RPBE ΔSCF on r²SCAN+rVV10 geometries run on bare Ta(110), Pt atom (in C8H13Pt; bonded to 3 C, and to 4 Ta of the surface) of reacted Pt(MeCp)Me3 (split into C8H13Pt (on Ta) and CH3 (on Ta)), coverage 0.81 per nm² (remark: not checked against measurements; other products may be lower; less sure for a transition metal in a compound) finished: core-level Pt 4f7/2 binding-energy shift (relative to Pt bonded to 8 C in gaseous Pt(MeCp)Me3, after adding the adsorbate-free surface's work function) = -1.75 eV